DFT results

* the second transition state in the aqueous cleavage of the V-O bond of VO(OH)2-OVO(OH)2 (a cluster model of V2O5) by H2O2 (keeping its O-O bond), 3 further explicit waters, etchant at 1 mol/L, a path on which the metal first binds the new group; at this point: H transfer: ωB97M-V/SMD//B3LYP-D4 Wiberg bond index of the V–O bond to the leaving group 0.47, IAO partial charge of the central V 1.41 e, q$_{IAO}$(leaving O) -0.76 e
* the second intermediate in the aqueous cleavage of the V-O bond of VO(OH)2-OVO(OH)2 (a cluster model of V2O5) by H2O2 (keeping its O-O bond), 3 further explicit waters, etchant at 1 mol/L, a path on which the metal first binds the new group; at this point: with the bond whole and a new group other than water on the metal: ωB97M-V/SMD//B3LYP-D4 Wiberg bond index of the V–O bond to the leaving group 0.67, IAO partial charge of the central V 1.43 e, q$_{IAO}$(leaving O) -0.77 e